{"compound": "Si₂CN₄", "space_group": "Aea2", "system": "(001) in-plane biaxial strain of +0.5%", "method": "r2SCAN+D4", "static k value": 6}
{"compound": "Na₂PbHgCl₆", "space_group": "R3", "system": "+1.5% strain along [11̄00], no Poisson relaxation", "method": "PBEsol", "static k value": 13}
{"compound": "Rb₂Mg₂PBi", "space_group": "P4mm", "method": "PBEsol", "remark": "doubtful", "static k value": 14}
{"compound": "SnF₄ (tin tetrafluoride)", "space_group": "I4₁md", "method": "PBEsol", "static k value": 9}
{"compound": "KVCl₆", "space_group": "F4̄3m", "method": "PBEsol", "remark": "doubtful", "static k value": 10}
{"compound": "ZnAlAsS", "space_group": "R3m", "system": "(101̄0) in-plane biaxial strain of +3%", "method": "PBEsol", "remark": "doubtful", "static k value": 11}
{"compound": "Mg₄TaPN₆", "space_group": "Cm", "method": "r2SCAN", "static k value": 9}
{"compound": "CsPtO₆I", "space_group": "P312", "method": "r2SCAN", "static k value": 7}
{"compound": "Na2N2C2SO", "space_group": "Pm", "method": "r2SCAN+D3(BJ)", "static k value": 7}
{"compound": "Cd₄Zn₂S₃Se₃", "space_group": "P3m1", "method": "r2SCAN", "remark": "doubtful", "static k value": 10}
{"compound": "ordered Mg₀.₅Zn₀.₅Te", "space_group": "Pmc2₁", "system": "(100) in-plane biaxial strain of +2.4%", "method": "r2SCAN", "static k value": 9}
{"compound": "Cs₂TiIBr₄Cl", "space_group": "I4mm", "method": "r2SCAN+D3(BJ)-ATM", "static k value": 7}